DFT results

bare MgO(100) surface, surface Mg atom (bonded to 5 O, and to O of the adsorbate; 0.1 Å above the adsorbate-free surface's top heavy atom) beside intact adsorbed AlMe2(OiPr), coverage 0.71 per nm² by HSE06 ΔSCF on r2SCAN+rVV10 geometries (remark: its lab check passed, but had no case like this) -> magnesium 2p3/2 core-electron binding energy shift (ΔCEBE) from the same level in the substrate 0.42 eV